We ran r2SCAN+rVV10 on ZrWCoSi2 (F222) and found that its cell volume per atom is 15.1 Å³ per atom. When cubic MoTi<sub>2</sub>Nb (Fm-3m, no. 225) is calculated with r2SCAN-L, the cell volume per atom is 16.6 Å³ per atom. When tetragonal Co<sub>7</sub>Ag (P4/mmm, no. 123) is calculated with r2SCAN+rVV10, the N(E) within ~0.2 eV of E<sub>F</sub> is 0.710 states/eV per atom, the near-E<sub>F</sub> spin polarization is -66.50 % and the largest on-site spin moment is 1.964 μB. When L12 Rh<sub>3</sub>V (-1.5% uniaxial strain along [111]) is calculated with HSE12, the calculated E<sub>g</sub> is 0.00 eV. We ran PBEsol+DMFT on PtNi3Se6 (R3) and found that its maximum long-time d-shell magnetic moment in the paramagnetic phase is 0.149 μB, its largest equal-time local magnetic moment of any d shell is 1.020 μB and its quasi-particle mass in units of the bare band mass is 1.218. We ran PBEsol+DMFT on rhombohedral FeAlB<sub>2</sub>O<sub>6</sub> (R-3, no. 148) (remark: not the ground state) and found that its maximum long-time d-shell magnetic moment in the paramagnetic phase is 4.746 μB and its largest equal-time local magnetic moment of any d shell is 4.769 μB. When hexagonal AuScO<sub>2</sub> (P6<sub>3</sub>/mmc, no. 194) (-0.5% biaxial strain in the (0001) plane) is calculated with DFT-PBEsol, the hole conductivity effective mass (directional harmonic mean) is 0.589 m_0, the strain energy is 0.534 meV/atom and the average in-plane stress (tensile positive) is -1.091 GPa. We ran DFT (r2SCAN) on Ca6Se3O2 (C2/m) (+1% biaxial strain in the (001) plane) and found that its cell volume per atom is 23.0 Å³ per atom. When Mg3BN3 (P4/mmm) (started as P4/mmm) is calculated with AM05 (remark: doubtful: the gap is so narrow that the bands may be inverted), the hole conductivity effective mass (directional harmonic mean) is 1.032 m_0. When CsLiCdSe2 (I-4m2) (on the lattice of CsLiCdS2) is calculated with DFT (r2SCAN), the calculated E<sub>g</sub> is 2.47 eV. When orthorhombic Pt<sub>2</sub>VTa (Fmmm, no. 69) is calculated with hybrid DFT (HSE06), the calculated E<sub>g</sub> is 0.00 eV. When monoclinic Sn<sub>4</sub>PbO<sub>9</sub> (C2, no. 5) is calculated with DFT (r2SCAN), the average electron effective mass is 1.41 m_0. When tetragonal ScCdSe<sub>2</sub> (P4/mmm, no. 123) is calculated with DFT-PBEsol, the formation enthalpy is -1.03 eV atom⁻¹. We ran SCAN on tetragonal NiIrGe<sub>4</sub> (P4/mmm, no. 123) and found that its N(E) within ~0.2 eV of E<sub>F</sub> is 0.284 states/eV per atom. When cubic CdInYLa (F-43m, no. 216) is calculated with MS2, the cell volume per atom is 27.9 Å³ per atom. We ran MACE-MPA-0 (machine-learned potential) on cubic AlNiCrTi (F-43m, no. 216) (+2.4% uniaxial strain along [001]) and found that its lowest q = 0 optical phonon frequency ν<sub>opt</sub> (minus sign if imaginary) is 178.8 cm^-1.